AlCl₃ adsorbed on the Al-terminated Al₃Ta(110) surface pre-covered by 8.6 Cl nm⁻², periodic surface cell of 1.4 square nanometres
functional: RPBE//rev-vdW-DF2
remark: the same calculation in rev-vdW-DF2 missed its lab check on clean surfaces; the surface itself rearranges; the layer rearranges into a higher form than its reference, and a lower one may exist; an adsorbed state may be short-lived; the layer has a lower arrangement that the search missed; may include a further rebuilding of the surface
E$_{ad}$ (negative = bound): 1.58 eV
change in E$_{ads}$ with respect to the pristine surface (positive = less strongly bound): 3.03 eV

C$_{2}$H$_{2}$ adsorbed on the mixed aluminum/rhodium-terminated (110) face of RhAl already carrying 15.8 aluminum adatoms per square nanometer, 1.01 nm² surface supercell
functional: rev-vdW-DF2
remark: this method missed its lab check on clean surfaces; the surface itself rearranges
E$_{ad}$ (negative = bound): -1.98 eV
change in E$_{ads}$ with respect to the pristine surface (positive = less strongly bound): 0.40 eV

MoO$_{2}$Br$_{2}$* on Si-terminated tetragonal MoSi$_{2}$(112) with I* preadsorbed at 5.6 nm⁻², 1.24 nm² surface supercell
functional: rev-vdW-DF2
remark: this method missed its lab check on clean surfaces; the surface itself rearranges; the layer rearranges into a higher form than its reference, and a lower one may exist; the search may have missed a lower arrangement of the layer
E$_{ad}$ (negative = bound): -2.32 eV

Ti(NMe2)4 adsorbed on bare In0.5Ga0.5As(110), coverage 0.51 × 10¹⁴ cm⁻², molecular state
functional: rev-vdW-DF2//r2SCAN+rVV10
remark: the same calculation in r2SCAN+rVV10 missed its lab check; the alloy is an ordered stand-in
energy of adsorption, negative when adsorption is favorable: -1.04 eV

aniline adsorbed on α-cristobalite SiO2(101) with 4.9 Si-H per nm², coverage 0.61 × 10¹⁴ cm⁻², molecular state
functional: rev-vdW-DF2//r2SCAN+rVV10
remark: not checked against measurements
energy of adsorption, negative when adsorption is favorable: -0.42 eV

O$_{2}$ on acac-precovered Ir(211) (1.6 acac/nm²), 1.82 nm² cell, acac: acetylacetonate
functional: rev-vdW-DF2
remark: this method missed its lab check on clean surfaces; an adsorbed state may be short-lived; only a state on top of the layer, and a chemisorbed one may have been missed; the layer has a lower arrangement that the search missed; the search may have missed a lower arrangement of the layer
E$_{ad}$ (negative = bound): -0.19 eV

SiH$_{4}$* on Si-terminated TaSi$_{2}$(10$\bar{1}$2) precovered by N(CH$_{3}$)$_{2}$* at 3.9 nm⁻², 1.53 nm² surface supercell
functional: rev-vdW-DF2
remark: this method missed its lab check on clean surfaces; the layer rearranges into a higher form than its reference, and a lower one may exist
E$_{ad}$ (negative = bound): -0.24 eV

WCl$_{5}$ adsorbed on monolayer WS$_{2}$ (freestanding), coverage 0.72 × 10¹⁴ cm⁻², molecular state
functional: rev-vdW-DF2//r2SCAN+rVV10
remark: not checked against measurements
energy of adsorption, negative when adsorption is favorable: -0.45 eV